Calculated properties

With PBEsol, we obtain for the Sn2Pd2La(010) surface (C2/m) (slab thickness = 13.6 Å) a computed band gap of 0.00 eV.